[DFT-r2SCAN] amorphous InGaZnO4 (cooled at 270 K/ps), O atom (bonded to 1 In and 2 Ga; 2.52 Å from the defect) at an O vacancy holding one H (charge -1; as H on metal; the missing O was bonded to 1 In, 1 Ga and 1 Zn; nearest metals Zn at 1.5 Å, Ga at 2.0 Å, In at 2.8 Å, In at 3.2 Å and Ga at 3.3 Å) (remark: such values missed their lab check; a learned potential made the glass; it may ionize in a larger cell; metals trap two of the electrons, and in HSE06 such forms are almost never as stable as charge +1): ¹⁷O NMR quadrupolar coupling parameter C_Q = 5.58 MHz, quadrupolar asymmetry = 0.76